First-principles data

Compound	Case	Functional	Remark	Result
NH3 adsorbed on amorphous SiO2 with 4.1 Si-CH3 per nm²	coverage 0.69 per nm², intact	r²SCAN+rVV10	one small patch, and a learned potential made the glass	distortion energy of the surface on adsorption 0.02 eV; E(adsorbate in adsorbed geometry) − E(relaxed free adsorbate) 0.00 eV; adsorbate-slab interaction energy, excluding deformation energies -0.39 eV; dispersion component of the adsorption energy from the nonlocal correlation functional -0.15 eV; zero-point energy change upon adsorption (ΔZPE) 0.06 eV; highest-frequency harmonic mode of the adsorbate 3577 1/cm
CoCp2 adsorbed on hydroxylated α-Al2O3(0001), with 15.3 bridging OH per nm²	molecular adsorbate, areal density 0.73 nm⁻²	r²SCAN+rVV10	-	distortion energy of the surface on adsorption 0.02 eV; E(adsorbate in adsorbed geometry) − E(relaxed free adsorbate) 0.02 eV; adsorbate-slab interaction energy, excluding deformation energies -0.79 eV; dispersion component of the adsorption energy from the nonlocal correlation functional -0.42 eV
H₂O adsorption on Si(100)-2×1 with a single H on each atom of every dimer	molecular adsorbate, areal density 0.85 nm⁻²	r²SCAN+rVV10	-	distortion energy of the surface on adsorption 0.01 eV; E(adsorbate in adsorbed geometry) − E(relaxed free adsorbate) 0.00 eV; adsorbate-slab interaction energy, excluding deformation energies -0.26 eV; dispersion component of the adsorption energy from the nonlocal correlation functional -0.10 eV; zero-point energy change upon adsorption (ΔZPE) 0.05 eV; highest-frequency harmonic mode of the adsorbate 3840 1/cm